Calculated properties

At the DFT-LDA level, Ni₄Pt [I4/mmm, No. 139] (remark: without LO-TO splitting) shows a highest zone-center phonon of 288 cm-1.

At the MACE-MPA-0 (machine-learned potential) level, PtCo₄Mo [F4̄3m, No. 216] shows a formation energy of -0.04 eV/atom.

According to PET-OMat-S (machine-learned potential), Mo₃Nb [P2₁/m, No. 11] (remark: without LO-TO splitting) has a highest zone-center phonon of 273 cm-1.

According to DFT (PBEsol), SnCr₂NiO₆ [R3, No. 146] ((112̄0) plane strained biaxially by +1.5%, remaining dimensions unchanged) has a largest spin moment on one atom of 2.815 μB, an energy relative to the unstrained cell of 5.906 meV/atom and a mean in-plane stress, positive in tension of 6.410 GPa.

At the PET-OMAD-S (machine-learned potential) level, TaNbO5 [Pm] (at 2.5 GPa) shows a volume of 13.6 Å³/atom.

At the DFT (PBEsol) level, Al₂Ga₂BP₅ [R3m, No. 160] shows a volume of 18.5 Å³/atom.

According to r2SCAN meta-GGA, RuNb [Pm3̄m, No. 221] (fixed VRu cell) has a density of states within about 0.2 eV of the Fermi level of 1.111 states/eV per atom, a mean Fermi velocity of 4.337 10⁵ m/s, an elastic constant C12 of 518.1 GPa and an elastic constant C44 of 137.7 GPa.

According to HSE06 hybrid DFT, Ru₁₂YB₆ [R3̄m, No. 166] has a formation energy of -0.30 eV/atom.